Calculated properties

compound, space group, system, observed, method, remark, result
ordered CoSi₀.₅Ge₀.₅, Cm, -, -, DFT (PBEsol), -, heat of formation -0.4 eV atom⁻¹
AsSBr, P21/m, -, -, PET-OMat-S+D3(BJ) (machine-learned potential), -, volume 25 Å^3/atom
Fe4 Hf5 Mn1, P4/mmm, -, -, DFT (PBEsol), doubtful, spin polarisation of the electronic states near the Fermi level -30.03 %; max. atomic spin moment m_s 0.463 Bohr magnetons
(001) Br5 P1 surface, Pbcm, 8.4 Å film, -, WC, -, conduction band minimum below the vacuum level 4.0 eV
RbCaBrI2, P21/m, -, -, GAM, doubtful: it includes the strain energy of another functional's geometry, heat of formation -1.7 eV atom⁻¹
hexagonal WSi₂, -, -, "WSi2 (hexagonal, P6222): band gap 0.4 eV (film, thermal gap from intrinsic region above 800 K, metastable phase, sheet resistivity vs temperature)", hybrid DFT (HSE06), -, calculated widest band gap in the vicinity of the Fermi level 0.439 eV; calculated energy separation between the highest filled and lowest empty states 0.439 eV
(001) Bi1 Fe1 Sc4 surface, C2/c, 10.3 Å film, -, hybrid DFT (HSE06), -, calculated energy gap 0.0 eV
Ge1 Mg3 P4 Rb2, C222, "point defect Hᵢ (q = 0), 30-atom cell, from the pure elements", -, DFT (r2SCAN), -, defect formation energy 0.9 eV
B2 Ga1 Mn2, Cmmm, -, -, DFT (PBEsol), -, DOS near E_F (about ±0.4 eV) 0.652 states/eV per atom; spin polarisation of the electronic states near the Fermi level 13.00 %; max. atomic spin moment m_s 0.388 Bohr magnetons
(101̄0) Bi1 Cs2 F6 surface, P3̄m1, 16.8 Å film, -, hybrid DFT (HSE06), -, workfunction 5.3 eV
(110) Ga2 Y1 Zn4 surface, Cmmm, 3.9 Å film, -, MGGAC, doubtful, workfunction 4.3 eV
Cu1 Mn3 O4, Fmmm, -, -, DFT (r2SCAN), -, heat of formation -1.5 eV atom⁻¹
Co2 Np1, Fd3̄m, "point defect Ni_Co, 1 in 16", -, DFT (PBEsol), -, DOS near E_F (about ±0.4 eV) 2.059 states/eV per atom; spin polarisation of the electronic states near the Fermi level 49.41 %; net magnetic moment of the simulation cell (spin only) 16.8 Bohr magnetons; max. atomic spin moment m_s 2.417 Bohr magnetons
(101̄0) Ba1 Nb2 O8 Zr1 surface, P3̄m1, 5.1 Å film, -, DFT (PBEsol), -, E_vac − E_VBM 6.3 eV
ZrPtS3Se, P3m1, "neutral Zr-on-Pt antisite, 24-atom cell", -, HSE12s, -, calculated widest band gap in the vicinity of the Fermi level 1.050 eV; calculated energy separation between the highest filled and lowest empty states 1.050 eV
(112̄0) Ag2 Ca4 Ga1 In1 surface, R3̄m, 10.4 Å film, -, r2SCAN+SOC, -, calculated energy gap 0.0 eV